{"compound": "thermal ALD recipe for Ir on Ir(111) (Ir(Me-amd)(CO)₂ pulse, purge, N₂O pulse, purge)", "system": "doses: 10 Pa for 2 s then 100 Pa for 10 s, with 5 s purges, Me-amd: N,N'-dimethylacetamidinate", "method": "a mean-field microkinetic model on optB88-vdW//rev-vdW-DF2 (worse than guessing on published processes)", "remark": "this model missed its lab check; the model has no sink for the precursor's carbon, so any that stays limits growth; no growth of Ir, with solid C favoured; that may be false, as this functional puts deposition too far uphill; not yet steady", "net GPC (Ir, 100 °C) [atoms/nm²]": 0.044}